Calculated properties

compound  symmetry  method  result
LaSr3  P63/mmc, hexagonal  r²SCAN  principal component of the electric field gradient at the strontium site -1.07 ×10²¹ V/m²; electric field gradient asymmetry η at the strontium nucleus 0.50; modulus of the strontium nuclear quadrupole coupling e²Qq/h 7.93 MHz; max. NQR freq. (Sr) 1.29 MHz; principal component of the electric field gradient at the lanthanum site 2.05 ×10²¹ V/m²; electric field gradient asymmetry η at the lanthanum nucleus 0.00
PaCuRbS3  Cmcm, orthorhombic  r2SCAN+rVV10  principal component of the electric field gradient at the rubidium site -1.92 ×10²¹ V/m²; electric field gradient asymmetry η at the rubidium nucleus 0.92; modulus of the rubidium nuclear quadrupole coupling e²Qq/h 6.21 MHz; max. NQR freq. (Rb) 3.52 MHz; principal component of the electric field gradient at the copper site -0.71 ×10²¹ V/m²; electric field gradient asymmetry η at the copper nucleus 0.70
Mg13Ba  Fm-3c, cubic  r²SCAN  principal component of the electric field gradient at the barium site 0.00 ×10²¹ V/m²
SnFeLa  P4/nmm, tetragonal  r²SCAN  principal component of the electric field gradient at the tin site -2.12 ×10²¹ V/m²; electric field gradient asymmetry η at the tin nucleus 0.29
Pt2Bi3Te  P-3m1  r2SCAN+rVV10  principal component of the electric field gradient at the bismuth site 11.6 ×10²¹ V/m²; electric field gradient asymmetry η at the bismuth nucleus 0.35; modulus of the bismuth nuclear quadrupole coupling e²Qq/h 119 MHz; max. NQR freq. (Bi) 19.6 MHz; principal component of the electric field gradient at the tellurium site -10.7 ×10²¹ V/m²; electric field gradient asymmetry η at the tellurium nucleus 0.00
Rh2FeZr5  Pbam, orthorhombic  r²SCAN  principal component of the electric field gradient at the iron site 13.8 ×10²¹ V/m²; electric field gradient asymmetry η at the iron nucleus 0.43; principal component of the electric field gradient at the rhodium site 3.72 ×10²¹ V/m²; electric field gradient asymmetry η at the rhodium nucleus 0.02
WCaBa2N4  Pmmn, orthorhombic  r²SCAN  principal component of the electric field gradient at the barium site 15.0 ×10²¹ V/m²; electric field gradient asymmetry η at the barium nucleus 0.59; modulus of the barium nuclear quadrupole coupling e²Qq/h 85.6 MHz; max. NQR freq. (Ba) 45.2 MHz; principal component of the electric field gradient at the calcium site -3.67 ×10²¹ V/m²; electric field gradient asymmetry η at the calcium nucleus 0.33
Cu2Pd3Sc  Cmmm, orthorhombic  r²SCAN  principal component of the electric field gradient at the scandium site -0.72 ×10²¹ V/m²; electric field gradient asymmetry η at the scandium nucleus 0.31; modulus of the scandium nuclear quadrupole coupling e²Qq/h 3.81 MHz; max. NQR freq. (Sc) 0.809 MHz
Sb3AsSe6  P21/m  r2SCAN+rVV10  principal component of the electric field gradient at the arsenic site -11.5 ×10²¹ V/m²; electric field gradient asymmetry η at the arsenic nucleus 0.10; modulus of the arsenic nuclear quadrupole coupling e²Qq/h 86.2 MHz; max. NQR freq. (As) 43.2 MHz
La2BiAsO6  Cmc21  r²SCAN  principal component of the electric field gradient at the lanthanum site 19.6 ×10²¹ V/m²; electric field gradient asymmetry η at the lanthanum nucleus 0.96; modulus of the lanthanum nuclear quadrupole coupling e²Qq/h 97.5 MHz; max. NQR freq. (La) 18.8 MHz; principal component of the electric field gradient at the bismuth site -25.2 ×10²¹ V/m²; electric field gradient asymmetry η at the bismuth nucleus 0.79
CuAu-ordered GaInP2  P-4m2, tetragonal  r²SCAN  principal component of the electric field gradient at the indium site -3.30 ×10²¹ V/m²; electric field gradient asymmetry η at the indium nucleus 0.00; modulus of the indium nuclear quadrupole coupling e²Qq/h 61.7 MHz; max. NQR freq. (In) 10.3 MHz; principal component of the electric field gradient at the gallium site 1.53 ×10²¹ V/m²; electric field gradient asymmetry η at the gallium nucleus 0.00
SnSe2  I-42d, tetragonal  r2SCAN+rVV10  principal component of the electric field gradient at the tin site 1.40 ×10²¹ V/m²; electric field gradient asymmetry η at the tin nucleus 0.00; principal component of the electric field gradient at the selenium site -39.8 ×10²¹ V/m²; electric field gradient asymmetry η at the selenium nucleus 0.35